Simulation summary

corundum (aluminium oxide), V$_\text{Al}$-N$_\text{O}$, charge -3, spin 1/2, about C1 symmetry, nucleus: Al with 6 O at 1.91 to 1.92 Å, part of the defect, 3.71 Å from the atom with the most spin / DD-PBE0 on HSE06 geometries / e²qQ/h of ²⁷Al: 3.91 MHz / integrated spin magnetization in the atom's Voronoi volume: 0.000 electrons
monoclinic zirconium oxide (No. 14), Si$_\text{O}$, 4e site, 3 Zr + 1 O neighbors, mean distance 2.21 Å / DD-RSH-CAM / most positive stable charge state: 6 e / lowest stable charge state: -4 e